First-principles data

Experimentally, HfO2 (phase not stated) has a band gap of 6.0 eV (gate oxide). With r²SCAN + SOC, we obtain for anatase HfO$_{2}$ (space group I4$_{1}$/amd) a bandgap (r2SCAN, SOC included) of 5.02 eV. Calculations on Mg$_{8}$PdBi$_{2}$ (space group C2/m) with DFT (r2SCAN) yield a shortest Mg–Pd distance of 2.66 Å and a shortest Mg–Bi distance of 2.98 Å. With r²SCAN+rVV10 shifted to the HSE06 gap, we obtain for C$_{10}$H$_{8}$N$_{2}$O$_{8}$ (space group P2$_{1}$/c) a refractive index (589 nm, 43° from c) of 1.50, a refractive index n along [010] at λ = 589 nm of 2.09 and a refractive index at 589 nm for light polarized at 24° to a of 2.10. Calculations on LaMg$_{4}$Pd$_{2}$ (space group Cmmm) with DFT (r2SCAN) yield an interband part of Im ε(ω) at a photon energy of 0.5 eV of 120, an interband part of Im ε(ω) at a photon energy of 0.75 eV of 70, an interband part of Im ε(ω) at a photon energy of 1 eV of 33, an interband part of Im ε(ω) at a photon energy of 1.25 eV of 19, an interband part of Im ε(ω) at a photon energy of 1.5 eV of 17 and an interband part of Im ε(ω) at a photon energy of 2 eV of 9.8. With r²SCAN+rVV10, we obtain for NiVSe$_{3}$ (space group Ama2) a volume per atom of 21.0 Å^3/atom. Calculations on LaNiAl$_{2}$ (space group Cmcm) with DFT (r2SCAN) yield an unscreened free-carrier plasma energy ħω_p of 3.69 eV, a lowest bare plasma energy over all polarisations of 3.35 eV, an energy of the lowest plasmon mode of 13.49 eV, a plasmonic figure of merit −ε′/ε″ at 633 nm of 0.13, a solar absorptivity of the opaque material of 43 % and a visible light transmittance of a 10 nm film of 26 %. Calculations on YMgCu$_{4}$ (space group F$\bar{4}$3m) with DFT (r2SCAN) yield a calculated band gap of 0.00 eV. With r²SCAN+rVV10, we obtain for PHSF$_{2}$ (space group P2$_{1}$/c) a m$_{h}$* along c of 4.1 m0 and a hole eff. mass (b direction) of 10 m0. With DFT (r2SCAN), we obtain for V$_{3}$Zn (space group Cmmm) an elastic stiffness C44 of 56.5 GPa, an elastic stiffness C55 of 70.8 GPa and an elastic stiffness C66 of 26.9 GPa. Calculations on ZrMnAl (space group Amm2) with DFT (r2SCAN) yield a plasma frequency of 2.09 eV, a √⟨v_F²⟩ of 2.27 ×10⁵ m/s, a ρ$_{0λ}$ product of 27.9 ×10⁻¹⁶ Ω m², a smallest intraband plasma frequency of 1.77 eV, a maximum plasma frequency of 2.28 eV and a figure of merit ρλ along the optimal transport axis of 24.9 ×10⁻¹⁶ Ω m². With DFT (r2SCAN), we obtain for LaAcO$_{2}$(O$_{2}$) (space group Cm) an electron DOS effective mass of 2.1 m0, an effective density of states at the conduction band edge at 300 K of 7.5e+19 cm^-3, an E$_{CB2}$ − E$_{CB1}$ of 0.77 eV, an effective hole mass of 3.2 m0, an effective hole mass for density of states calculations of 5.7 m0 and a N$_{V}$ (300 K) of 3.5e+20 cm^-3. Calculations on CoRuRh$_{4}$ (space group Pmmm) with DFT (r2SCAN) yield a minimum Rh–Rh interatomic distance of 2.57 Å, a shortest Co–Rh distance of 2.64 Å and a shortest Ru–Rh distance of 2.66 Å. Calculations on LaNiRhSnP (space group P4/nmm) with DFT (r2SCAN) yield a shortest Ni–P distance of 2.21 Å, a shortest Rh–P distance of 2.49 Å, a shortest Ni–Sn distance of 2.65 Å and a shortest La–P distance of 3.13 Å. Calculations on ZrPtP (space group P$\bar{6}$m2) with DFT (r2SCAN) yield an interband part of Im ε(ω) at a photon energy of 0.5 eV of 5.5, an interband part of Im ε(ω) at a photon energy of 0.75 eV of 5.7, an interband part of Im ε(ω) at a photon energy of 1 eV of 7.6, an interband part of Im ε(ω) at a photon energy of 1.25 eV of 11, an interband part of Im ε(ω) at a photon energy of 1.5 eV of 11 and an interband part of Im ε(ω) at a photon energy of 2 eV of 18. Calculations on CaGe(BO$_{3}$)$_{2}$ (space group C2/c) with DFT (r2SCAN) yield an average partial charge on calcium by Bader partitioning of 1.64 e, an average partial charge on germanium by Bader partitioning of 2.64 e, an average partial charge on boron by Bader partitioning of 2.42 e and an average partial charge on oxygen by Bader partitioning of -1.52 e. Calculations on Eu(NH$_{3}$)$_{2}$(BH$_{4}$)$_{2}$ (space group Pbcn) with r²SCAN+rVV10 yield an electric field gradient (EFG) V$_{zz}$ at nitrogen nuclei of -7.15 ×10²¹ V/m², an EFG asymmetry parameter η at the N site of 0.05, a N quadrupolar coupling constant C$_{Q}$ (absolute value) of 3.53 MHz, a highest N NQR frequency of 2.70 MHz, an electric field gradient (EFG) V$_{zz}$ at europium nuclei of -13.9 ×10²¹ V/m² and an EFG asymmetry parameter η at the Eu site of 0.43.